DFT results

Q: What does HSE give for the (110) surface plane of cubic BiNa2Rb in No. 225 (14.1 Å film)?
A: The specific surface energy is 0.3 J m-2.

Task: estimate the DFT-LDA result for the (11-20) surface plane of trigonal H6IrLiRb2 in No. 164 (5.9 Å film) (remark: doubtful: it includes the strain energy of another functional's geometry).
Answer: specific surface energy 0.4 J m-2

Task: estimate the GGA-PBEsol result for the (100) surface plane of tetragonal ErFe2Si2 in No. 139 (3.9 Å film).
Answer: specific surface energy 2.2 J m-2

Q: What does r2SCAN+SOC give for the (100) surface of MgNb2Ir2 in P4/mbm (3.8 Å film)?
A: The specific surface energy is 2.4 J m-2.

Task: estimate the MS0 result for the (010) surface plane of monoclinic AlAsGa2Te3 in No. 8 (4.1 Å film) (remark: doubtful: it includes the strain energy of another functional's geometry).
Answer: specific surface energy 0.3 J m-2

Task: estimate the r²SCAN result for the (11-20) surface plane of trigonal Pb2SrTe3 in No. 164 (4.6 Å film).
Answer: specific surface energy 0.3 J m-2

Task: estimate the PET-OMAD-S (machine-learned potential) result for the (010) surface of CuZn3Ga in Cmcm (11.5 Å film).
Answer: specific surface energy 1.0 J m-2

Q: What does MACE-MPA-0 (machine-learned potential) give for the (110) surface plane of monoclinic C6Nb3TaTi2 in No. 12 (8.9 Å film)?
A: The specific surface energy is 2.4 J m-2.

Task: estimate the r2SCAN+D3(BJ)-ATM result for the (10-10) surface plane of rhombohedral Ag2BaGa4Pd in No. 166 (3.8 Å film).
Answer: specific surface energy 1.0 J m-2

Task: estimate the GGA-PBEsol result for the (100) surface plane of monoclinic GaIn5Sb6 in No. 5 (13.7 Å film).
Answer: specific surface energy 0.4 J m-2

Task: estimate the HISS result for the (11-20) surface of KIrF6 in R-3m (15.2 Å film) (remark: doubtful: it includes the strain energy of another functional's geometry).
Answer: specific surface energy 0.1 J m-2

Q: What does r2SCAN+rVV10 give for the (110) surface plane of cubic AgAuPdSn in No. 216 (13.8 Å film) (remark: doubtful: the cells may differ in a second way, such as a distortion that only some of them made, so their differences needn't come from the stated change)?
A: The specific surface energy is 1.0 J m-2.

Task: estimate the DFT-LDA result for the (100) surface plane of tetragonal AlGe2LaTi in No. 119 (4.1 Å film) (remark: doubtful: it includes the strain energy of another functional's geometry).
Answer: specific surface energy 1.5 J m-2

Q: What does SCAN+rVV10 give for the (10-10) surface of Ta3W4Mo2 in P-3m1 (7.8 Å film) (remark: doubtful: it includes the strain energy of another functional's geometry)?
A: The specific surface energy is 3.7 J m-2.

Q: What does HISS give for the (100) surface plane of tetragonal BaPd2SbSn in No. 129 (4.7 Å film) (remark: doubtful: it includes the strain energy of another functional's geometry)?
A: The specific surface energy is 0.7 J m-2.

Q: What does r2SCAN+D3(BJ)-ATM+SOC give for the (110) surface of LiGaSi in F-43m (10.3 Å film) (remark: doubtful: it includes the strain energy of another functional's geometry)?
A: The specific surface energy is 1.3 J m-2.